Within DFT-PBEsol, N diffusion along the coincidence interface of Ir(111) with N-terminated WC-type TaN(0001) (matched at 16:13 surface cells, rotated by 13.9°, TaN strained by 2.7% and 2.7%) (remark: the same calculation in r2SCAN missed its lab check; an idealized interface; some host atoms leave their sites in the lowest form) is found to have a diffusion barrier of interstitial N along [-101] of 1.19 eV and a diffusion barrier of interstitial N along [1-21] of 1.19 eV.

N lattice diffusion in face-centred cubic Au was studied in DFT-r2SCAN (remark: this method missed its lab check), where its energy barrier for interstitial N migration equals 0.72 eV.